{"compound": "tellurantimony (diantimony tritelluride)", "observed": "band gap 0.3 eV (300 K)", "method": "vdW-DF2", "remark": "doubtful: the gap is so narrow that the bands may be crossed or inverted", "calculated band gap [eV]": 0.14}